First-principles data

* TiN(111), with a full layer of O in the places of the next N, and H on one O in three, surface Ti atom (bonded to 3 O, and to 2 Cl of the adsorbate; 1.0 Å above the adsorbate-free surface's top heavy atom) beside reacted Cl2 (split into 2 × Cl (on Ti)), coverage 1.08 per nm²: PBEsol ΔSCF on r²SCAN+rVV10 geometries (remark: its lab check passed, but had no case like this; an idealized termination; other products may be lower) Ti 2p3/2 CLS relative to the substrate component 1.14 eV
* bare C54-phase TiSi₂(001), surface Ti atom (bonded to 7 Si, and to O of the adsorbate; 0.1 Å above the adsorbate-free surface's top heavy atom; one of 2 alike) beside intact adsorbed RuO4, adsorption density 0.64 nm⁻²: PBEsol ΔSCF on r²SCAN+rVV10 geometries (remark: its lab check passed, but had no case like this; the thin slab distorts; the surface is metastable, as it has a lower form; partly dissociated, with a bond stretched by over 18%; at best metastable, as a reacted form is lower; a bond of the surface opens) Ti 2p3/2 CLS relative to the substrate component 0.75 eV